| compound | space group | system | theory | remark | computed energy band gap [eV] | experiment |
|---|---|---|---|---|---|---|
| MgCdHg₂Te₄ (112̄0) surface | R3m | thickness t = 9.2 Å | HSE12 | - | 2.05 | - |
| P2WO8 | P-3m1 | - | HSEsol | - | 3.06 | - |
| MoW₃O₁₂ | Cm | - | r2SCAN+rVV10 | - | 1.62 | - |
| CaSnS₂ | P4/mmm | - | WC | - | 0.00 | - |
| PdCu₃ (0001) surface | P6₃/mmc | thickness t = 8.4 Å | HISS | - | 0.00 | bulk PdCu3 (Fm-3m): band gap 0 eV (a metal, no gap) |
| Fe₄Pt₂Pd₂Ni | - | thin film exposing the (100) face, approximately 11 Å thick, indexed in the ordered unit cell, with Ag on the outermost Pd sites | PBEsol | - | 0.00 | - |
| Pt₃Ag₅ (1 1 0) surface | P4/mmm | thickness t = 5.9 Å | HSE06 | - | 0.00 | - |
| La₆AlSb₂ (101̄0) surface | P6̄2m | thickness t = 22.0 Å | HSE12 | - | 0.00 | - |
| potassium chromite (KCrO₂) | P6₃/mmc | (112̄0) face, thickness t = 7.6 Å | HSEsol | not the ground state | 2.01 | - |
| Mg3Y2Au4 | P-3m1 | - | LDA | - | 0.00 | - |
| SrCaGe₄O₁₀ | P1 | - | HSE06 | - | 4.41 | - |
| AgCu₂AsSe₂S₂ | Fmm2 | - | HSE06 | - | 0.89 | - |
| Hf₃Cu (1 1 0) surface | P4/mmm | thickness t = 8.8 Å | r2SCAN | - | 0.00 | - |
| YScIr | Pnma | - | r2SCAN+SOC | - | 0.00 | - |
| MnAl2Ge | - | (001) film, about 8 Å thick (on the ordered crystal's own axes), with In for the outermost Al | PBEsol | - | 0.00 | - |
| Mg₂CuAl | - | thin film exposing the (0001) face, ≈13-Å-thick layer, indices in the ordered crystal's lattice basis | HISS | - | 0.00 | - |